Calculated properties

Sr3In2P4 in Pnnm by strained cells' stresses (r²SCAN+rVV10) -> longitudinal (P-wave) modulus fed into AMSET 92 GPa
BaSi2-type BaGe2, temperature: 600, bands: hse06, carriers: holes, doping: 19 by strained cells' stresses (r²SCAN+rVV10) -> longitudinal (P-wave) modulus fed into AMSET 63 GPa